crystal & symmetry & system & theory & remark & result & experimental value \\
\hline
Cu₂HgSiS₄ & I4̄2m & - & PBEsol & - & hole mass (harmonic mean over directions) 0.332 m_e; shear modulus (Hill average) 30.21 GPa; Young's modulus (Hill average) 81.00 GPa; elastic constant C11 112.3 GPa; elastic constant C12 74.89 GPa & - \\
Ba₃CaHf₂Se₈ & P3̄m1 & - & LDA & - & hole mass (harmonic mean over directions) 0.750 m_e & - \\
FeCoPd₆ & P4/mmm & - & rVV10 & - & lowest optical phonon at the zone centre (negative if imaginary) 94.53 cm⁻¹ & - \\
P & R-3m & - & rev-vdW-DF2 & - & density 2.845 g/cm³; mean distance to the nearest neighbour 2.283 Å; lattice constant a 3.384 Å; lattice constant c 21.88 Å; mean distance from the P site to its 3 nearest neighbours 2.283 Å & P (yellow, I-43m): density = 1800 kg/m³, or 1.8 g/cm³ \\
Nb2MoReTe8 & P3m1 & - & rVV10 & - & density of states within about 0.4 eV of the Fermi level 0.622 states/eV per atom; largest spin moment on one atom 0.292 μB & - \\
Pd₄Cd₃Al & I4/mmm & - & PBEsol & - & energy of formation -0.53 eV per atom & - \\
Pb₂Zr₃O₈ & C2/m & - & SevenNet-l3i5 (machine-learned potential) & without LO-TO splitting & top optical phonon 597 cm⁻¹ & - \\
Rh₅Fe & P4/mmm & - & PET-OMat-S (machine-learned potential) & not the ground state & elastic constant C44 163.5 GPa; Poisson's ratio (Hill average) -0.064; longitudinal speed of sound in a polycrystal 4.610 km/s; transverse speed of sound in a polycrystal 3.357 km/s; elastic Debye temperature 451.4 K & - \\
Hf3SnO8 & P-4m2 & - & PBEsol & - & energy of formation -3.14 eV per atom & - \\
PdFe₅B₂ & Immm & moments aligned ferromagnetically & PBEsol & - & volume 10.2 Å³ per atom & - \\
EuAuP & I4̄m2 & - & PET-OMat-S (machine-learned potential) & - & elastic constant C44 30.11 GPa; Poisson's ratio (Hill average) 0.291; longitudinal speed of sound in a polycrystal 3.476 km/s; transverse speed of sound in a polycrystal 1.886 km/s; elastic Debye temperature 221.9 K & - \\
Ir₆LiAl₅ & Cmmm & +1% uniaxial strain parallel to [001] & r²SCAN & doubtful & energy relative to the unstrained cell 1.319 meV/atom & - \\
SnZn2SeS2 & C2/m & - & HSE06 & - & calculated smallest direct gap 0.870 eV; hole mass (harmonic mean over directions) 0.584 m_e & - \\
PtPdAgIn & Pmmm & - & PBEsol & doubtful & mean Fermi velocity 6.047 10⁵ m/s & - \\
Rb₂ScSbSe₄ & P2/m & - & SCAN & - & mean electron mass 0.35 electron masses & - \\
C2Cl16Si6 & P-1 & at 3 GPa & revPBE0 & - & calculated smallest direct gap 6.674 eV & - \\